At the r²SCAN level, Al11RhBa in C2/m shows an E_form of -0.26 eV per atom.
According to r²SCAN, Pd6Fe2Mn in C2/m has a Fermi-level density of states of 0.57 per eV per atom.
At the r2SCAN+U level, Cu2Ag2AsO6 in C2/m shows a Fermi-level density of states of 0.41 per eV per atom.
At the r²SCAN level, RhSiTe in P2_1/c shows an electric field gradient V_zz at Rh of 4.04 ×10²¹ V/m², a η_Q(Rh) of 0.23, an electric field gradient V_zz at Si of -7.31 ×10²¹ V/m², a η_Q(Si) of 0.11, an electric field gradient V_zz at Te of -5.85 ×10²¹ V/m² and a η_Q(Te) of 0.94.